Computed values

transition-state theory on ωB97M-V//r2SCAN+rVV10 predicts that tetrakis(dimethylamido)hafnium adsorbed on a full inhibitor layer of (dimethylamino)trimethylsilane (bound by SiMe3(NMe2) + H* → SiC3H9* + C2H7N; 3.1 per nm²), less one molecule per cell, on hydroxyl-covered (-111) face of monoclinic-phase HfO<sub>2</sub> with 2.3 singly coordinated and 2.3 bridging OH species per nm² (surface cell area 1.31 nm²) (remark: not checked against measurements; the reference layer relaxed to a lower form; with estimated vibrations) has a log10 of the molecular desorption rate constant in s⁻¹ at 150 °C of 10.6 and a log10 of the molecular desorption rate constant in s⁻¹ at 250 °C of 12.2.